GGA-PBEsol predicts that orthorhombic intermetallic TiTaCu2 (Pmmm, #47) (using the TiTaAl2 cell parameters) has a mean distance to the nearest neighbour of 2.784 Å and a mean distance from the Cu site to its 12 nearest neighbours of 2.831 Å. r²SCAN predicts that YNi2GeAs (I4mm) (on the lattice of YNi2GeP) has a mean distance to the nearest neighbour of 2.440 Å and a mean distance from the As site to its 5 nearest neighbours of 2.329 Å. GGA-PBEsol gives tetragonal zinc yttrium tin nitride (Zn2YSnN) (P4/mmm, #123) (using the Mg2YSnN cell parameters) a mean distance to the nearest neighbour of 2.410 Å and a mean distance from the Zn site to its 2 nearest neighbours of 2.195 Å. rVV10 predicts that trigonal Ge3SSe5 (P3m1, #156) (using the Sn3SSe5 cell parameters) has a mean distance to the nearest neighbour of 2.696 Å and a mean distance from the Ge site to its 6 nearest neighbours of 2.702 Å.